Compound  Space group  Functional  Formation energy [eV per atom]
SrLaMnSbO6  Pc, monoclinic  r²SCAN+U  -2.73
Cd2Sn2Bi3P  C2  r²SCAN+rVV10  0.04
LaRhGa4  Cmcm, orthorhombic  r²SCAN+rVV10  -0.70
Ba2GeTe2Se2  P2_1/m, monoclinic  r²SCAN+rVV10  -1.45